Calculations on TbCo2Ge2 (I4/mmm, tetragonal) with r2SCAN yield a magnitude of e²qQ/h at the Ge site of 38.5 MHz and a highest nuclear quadrupole resonance frequency of germanium of 6.41 MHz.
Calculations on barium hexafluorohafnate (BaHfF6) (Cmme, orthorhombic) with r2SCAN shifted to the HSE06 gap yield a refractive index in the long-wavelength limit of 1.54, an ε_inf of 2.37, a real part of the complex refractive index at 589 nm of 1.55, a birefringence Δn at long wavelengths of 0.017, a refractive-index anisotropy at 589 nm of 0.018 and a νd of 94.
Calculations on La2ScTe2S2 (I4/mmm, tetragonal) with r2SCAN+rVV10 yield an intensity reflection coefficient at 450 nm of 35 %, an intensity reflection coefficient at 550 nm of 30 %, an intensity reflection coefficient at 633 nm of 25 % and an intensity reflection coefficient at 650 nm of 24 %.
With r2SCAN, we obtain for Mn2Si (Pnma, orthorhombic) a Mn 3d orbital occupancy per atom of 5.9, a centre of gravity of the occupied Mn 3d states with respect to the Fermi energy of -2.29 eV, a Si 3p orbital occupancy per atom of 3.2 and a centre of gravity of the occupied Si 3p states with respect to the Fermi energy of -4.25 eV.